Calculated properties

* PaPb₂K₃S₆ in C2/m: r2SCAN+rVV10 mean vibrational wavenumber of the K sublattice 122 1/cm, mean vibrational wavenumber of the Pb sublattice 62 1/cm, mean vibrational wavenumber of the Pa sublattice 113 1/cm, mean vibrational wavenumber of the S sublattice 198 1/cm
* CuMnZrS4 in Imma: r2SCAN meta-GGA centroid of the phonon DOS 196 1/cm, Debye temperature θD from the average phonon frequency 376 K, max. phononic bandgap width 0 1/cm, ZPVE 36.4 meV per atom, specific heat cv at 298 K 0.474 J/(g K)
* AlNiDy₃S₇ in P6₃: r2SCAN meta-GGA mean vibrational wavenumber of the Dy sublattice 100 1/cm, mean vibrational wavenumber of the Ni sublattice 153 1/cm, mean vibrational wavenumber of the Al sublattice 345 1/cm, mean vibrational wavenumber of the S sublattice 247 1/cm
* LiP in P21/c: r2SCAN meta-GGA mean vibrational wavenumber of the Li sublattice 270 1/cm, mean vibrational wavenumber of the P sublattice 258 1/cm
* VSnCa₂O₆ in P2₁/c: r2SCAN+U mean vibrational wavenumber of the Ca sublattice 215 1/cm, mean vibrational wavenumber of the Sn sublattice 216 1/cm, mean vibrational wavenumber of the V sublattice 312 1/cm, mean vibrational wavenumber of the O sublattice 417 1/cm
* SnDy₂S₅ in Pbam: r2SCAN meta-GGA mean vibrational wavenumber of the Dy sublattice 102 1/cm, mean vibrational wavenumber of the Sn sublattice 139 1/cm, mean vibrational wavenumber of the S sublattice 243 1/cm
* Gd₃RbF₁₀ in P6₃mc: r2SCAN meta-GGA mean vibrational wavenumber of the Rb sublattice 74 1/cm, mean vibrational wavenumber of the Gd sublattice 149 1/cm, mean vibrational wavenumber of the F sublattice 270 1/cm
* La4YN5 in I4: r2SCAN meta-GGA mean vibrational wavenumber of the La sublattice 125 1/cm, mean vibrational wavenumber of the Y sublattice 167 1/cm, mean vibrational wavenumber of the N sublattice 316 1/cm
* AgHgSI in P212121: r2SCAN+rVV10 mean vibrational wavenumber of the Ag sublattice 66 1/cm, mean vibrational wavenumber of the Hg sublattice 67 1/cm, mean vibrational wavenumber of the S sublattice 266 1/cm, mean vibrational wavenumber of the I sublattice 73 1/cm
* HgI2-type zinc chloride: r2SCAN+rVV10 mean vibrational wavenumber of the Zn sublattice 150 1/cm, mean vibrational wavenumber of the Cl sublattice 187 1/cm
* P₂Te₂O₉ in Cc: r2SCAN meta-GGA mean vibrational wavenumber of the P sublattice 630 1/cm, mean vibrational wavenumber of the Te sublattice 174 1/cm, mean vibrational wavenumber of the O sublattice 483 1/cm
* VGaIn₂O₆ in R3: r2SCAN+U mean vibrational wavenumber of the In sublattice 171 1/cm, mean vibrational wavenumber of the Ga sublattice 223 1/cm, mean vibrational wavenumber of the V sublattice 293 1/cm, mean vibrational wavenumber of the O sublattice 436 1/cm